First-principles data

the P21/c monoclinic phase of ZrO$_2$ with Ti dopants occupying 12.5% of cation sites (stress-free, one quasi-random Zr28Ti4O64 cell) was studied in DFT (PBEsol) (remark: not checked against measurements), where its tr(ε$_∞$)/3 equals 5.55. Within DFT (LDA), Pca2_1 Hf$_{0.5}$Zr$_{0.5}$O$_2$:(Al,Ga) with 3.12% Al and 3.12% Ga on the cation sublattice and 1.56% charge-compensating V_O on the O sublattice (stress-free, one quasi-random Hf15Zr15AlGaO63 cell) (remark: not checked against measurements) is found to have a tr(ε$_∞$)/3 of 5.24. Within DFT (r2SCAN), polar orthorhombic (Pca21) HfO$_2$ with Y on 18.8% of the cation sites and compensating vacancies on 4.69% of the O sites (stress-free, one quasi-random Hf26Y6O61 cell) (remark: not checked against measurements; the polar phase is strongly distorted) is found to have a tr(ε$_∞$)/3 of 4.51. the P21/c monoclinic phase of ZrO$_2$ with Gd dopants on 12.5% of cation sites and Ta co-dopants on 12.5% (stress-free, one quasi-random Zr24Gd4Ta4O64 cell) was studied in DFT (PBEsol) (remark: not checked against measurements), where its tr(ε$_∞$)/3 equals 5.32. Within DFT (r2SCAN), tetragonal (P42/nmc) ZrO2 with Ti on 6.25% of the cation sites (clamped to the polar phase's (111) plane at +1% biaxial strain, in its own lowest orientation, one quasi-random Zr30Ti2O64 cell) (remark: not checked against measurements; the tetragonal cell is distorted, and is tetragonal only on average) is found to have a tr(ε$_∞$)/3 of 5.10. Within r2SCAN+rVV10, P21/c HfO$_2$ co-doped with 6.25% La and 6.25% Al on the cation sublattice, charge-compensated by vacancies on 3.12% of O sites (stress-free, one quasi-random Hf28La2Al2O62 cell) (remark: not checked against measurements) is found to have a tr(ε$_∞$)/3 of 4.48. tetragonal (P42/nmc) ZrO2 with Sc on 6.25% of the cation sites, compensating vacancies on 1.56% of the O sites and uncompensated vacancies on 3.12% of the O sites (stress-free, one quasi-random Zr30Sc2O61 cell) was studied in r2SCAN+rVV10 (remark: not checked against measurements), where its tr(ε$_∞$)/3 equals 5.47. Ce-doped tetragonal ZrO$_2$ (P42/nmc) with 25% of the cation sites substituted (stress-free, one quasi-random Zr24Ce8O64 cell) was studied in DFT (PBEsol) (remark: not checked against measurements), where its tr(ε$_∞$)/3 equals 6.20. Within DFT (PBEsol), tetragonal (P42/nmc) ZrO2 with Ge on 6.25% of the cation sites and uncompensated vacancies on 3.12% of the O sites (stress-free, one quasi-random Zr30Ge2O62 cell) (remark: not checked against measurements) is found to have a tr(ε$_∞$)/3 of 5.69. Within DFT (PBEsol), polar o-ZrO$_2$ co-doped with cation-site Sc (6.25%) and anion-site F (3.12%) (stress-free, one quasi-random Zr30Sc2O62F2 cell) (remark: not checked against measurements) is found to have a tr(ε$_∞$)/3 of 5.41. HfO$_2$:Sn (Pca2₁, Sn on 3.12% of cation sites) (stress-free, one quasi-random Hf31SnO64 cell) was studied in DFT (r2SCAN) (remark: not checked against measurements), where its tr(ε$_∞$)/3 equals 4.71. undoped tetragonal Hf$_{0.75}$Zr$_{0.25}$O$_2$ (P42/nmc) with charge-uncompensated vacancies on 6.25% of O sites (stress-free, one quasi-random Hf24Zr8O60 cell) was studied in r2SCAN+rVV10 (remark: not checked against measurements; the cell is held, and may deform if free), where its tr(ε$_∞$)/3 equals 5.80. tetragonal (P42/nmc) ZrO2 with Sc on 6.25% of the cation sites and compensating vacancies on 1.56% of the O sites (clamped to the polar phase's (111) plane at -1% biaxial strain, in its own lowest orientation, one quasi-random Zr30Sc2O63 cell) was studied in DFT (PBEsol) (remark: not checked against measurements), where its tr(ε$_∞$)/3 equals 5.54. Ti-doped tetragonal HfO$_2$ (P42/nmc) with 3.12% of the cation sites substituted (stress-free, one quasi-random Hf31TiO64 cell) was studied in DFT (r2SCAN) (remark: not checked against measurements), where its tr(ε$_∞$)/3 equals 4.77. Dy-doped m-ZrO$_2$ (P21/c), 18.8 cat% Dy, with 4.69% compensating O vacancies (stress-free, one quasi-random Zr26Dy6O61 cell) was studied in DFT (r2SCAN) (remark: not checked against measurements), where its tr(ε$_∞$)/3 equals 4.62. m-HfO$_2$ (space group P21/c) with substitutional Nb at 6.25% of cation sites and N at 3.12% of anion sites (stress-free, one quasi-random Hf30Nb2O62N2 cell) was studied in hybrid DFT (HSE06) (remark: not checked against measurements), where its tr(ε$_∞$)/3 equals 4.45. polar o-ZrO$_2$ co-doped on the cation sublattice with Lu (12.5%) and Nb (12.5%) (stress-free, one quasi-random Zr24Lu4Nb4O64 cell) was studied in hybrid DFT (HSE06) (remark: not checked against measurements), where its tr(ε$_∞$)/3 equals 4.73. Within hybrid DFT (HSE06), Pca2_1 Hf$_{0.5}$Zr$_{0.5}$O$_2$:(Y,Gd) with 6.25% Y and 6.25% Gd on the cation sublattice and 3.12% charge-compensating V_O on the O sublattice (stress-free, one quasi-random Hf14Zr14Y2Gd2O62 cell) (remark: not checked against measurements) is found to have a tr(ε$_∞$)/3 of 4.41. tetragonal P42/nmc HfO$_2$ (clamped to the polar phase's (101) plane at -1% biaxial strain, in its own lowest orientation) was studied in r2SCAN+rVV10 (remark: not checked against measurements), where its tr(ε$_∞$)/3 equals 4.77. Within r2SCAN+rVV10, tetragonal (P42/nmc) HfO2 with La on 3.12% of the cation sites and Ta on 3.12% of the cation sites (stress-free, one quasi-random Hf30LaTaO64 cell) (remark: not checked against measurements; the tetragonal cell is distorted, and is tetragonal only on average) is found to have a tr(ε$_∞$)/3 of 4.77. Within DFT (PBEsol), Mg-doped tetragonal (P42/nmc) ZrO$_2$ with Mg on 3.12% of cation sites and compensating vacancies on 1.56% of O sites (clamped to the polar phase's (111) plane at -2% biaxial strain, in its own lowest orientation, one quasi-random Zr31MgO63 cell) (remark: not checked against measurements) is found to have a tr(ε$_∞$)/3 of 5.48. Within DFT (PBEsol), tetragonal P42/nmc ZrO$_2$ (clamped to the polar phase's (111) plane at +1% biaxial strain, in its own lowest orientation) (remark: not checked against measurements) is found to have a tr(ε$_∞$)/3 of 5.56. Within DFT (r2SCAN), Hf$_{0.5}$Zr$_{0.5}$O$_2$:Ce (Pca2₁, Ce on 18.8% of cation sites) (stress-free, one quasi-random Hf13Zr13Ce6O64 cell) (remark: not checked against measurements) is found to have a tr(ε$_∞$)/3 of 5.27. Within hybrid DFT (HSE06), tetragonal (P42/nmc) ZrO2 with Nb on 3.12% of the cation sites and N on 1.56% of the anion sites (stress-free, one quasi-random Zr31NbO63N cell) (remark: not checked against measurements) is found to have a tr(ε$_∞$)/3 of 4.81. Within DFT (LDA), monoclinic (P21/c) ZrO2 with S on 6.25% of the anion sites (stress-free, Zr32O60S4 cell) (remark: not checked against measurements) is found to have a tr(ε$_∞$)/3 of 5.91. m-HfO$_2$ (space group P21/c) with substitutional Ta at 3.12% of cation sites and N at 1.56% of anion sites (stress-free, one quasi-random Hf31TaO63N cell) was studied in DFT (PBEsol) (remark: not checked against measurements), where its tr(ε$_∞$)/3 equals 5.05. Be-doped tetragonal (P42/nmc) ZrO$_2$ with Be on 3.12% of cation sites and compensating vacancies on 1.56% of O sites (clamped to the polar phase's (111) plane at +2% biaxial strain, in its own lowest orientation, one quasi-random Zr31BeO63 cell) was studied in r2SCAN+rVV10 (remark: not checked against measurements; the tetragonal cell is distorted, and is tetragonal only on average), where its tr(ε$_∞$)/3 equals 4.96. Within DFT (PBEsol), tetragonal (P42/nmc) HfO2 with Ni on 6.25% of the cation sites and compensating vacancies on 3.12% of the O sites (stress-free, one quasi-random Hf30Ni2O62 cell) (remark: not checked against measurements; the tetragonal cell is distorted, and is tetragonal only on average) is found to have a tr(ε$_∞$)/3 of 5.19. Within r2SCAN+rVV10, monoclinic (P21/c) Hf0.5Zr0.5O2 with Mg on 6.25% of the cation sites and compensating vacancies on 3.12% of the O sites (stress-free, one quasi-random Hf15Zr15Mg2O62 cell) (remark: not checked against measurements) is found to have a tr(ε$_∞$)/3 of 4.58. Within r2SCAN+rVV10, P42/nmc ZrO$_2$ containing 6.25 cation% La, 3.12 cation% Ce and compensating vacancies on 1.56% of O sites (stress-free, one quasi-random Zr29La2CeO63 cell) (remark: not checked against measurements) is found to have a tr(ε$_∞$)/3 of 5.12. Ge-doped tetragonal ZrO$_2$ (P42/nmc) with 9.38% of the cation sites substituted (stress-free, one quasi-random Zr29Ge3O64 cell) was studied in DFT (LDA) (remark: not checked against measurements; the cell is held, and may deform if free), where its tr(ε$_∞$)/3 equals 5.49. Within DFT (PBEsol), (Y, Nb)-codoped t-HfO$_2$ (P42/nmc) with dopants on 6.25% and 6.25% of cation sites, respectively (clamped to the polar phase's (001) plane at -2% biaxial strain, in its own lowest orientation, one quasi-random Hf28Y2Nb2O64 cell) (remark: not checked against measurements; the tetragonal cell is distorted, and is tetragonal only on average) is found to have a tr(ε$_∞$)/3 of 5.16.